DFT results

Crystal; Symmetry; System; Functional; Density of states within about 0.2 eV of the Fermi level [states/eV per atom]; Energy relative to the unstrained cell [meV/atom]; Mean in-plane stress, positive in tension [GPa]
Ru2CaGeAs; #107; (100)-plane biaxial strain: +1%; DFT-HSE06; 0.385; 2.515; 2.208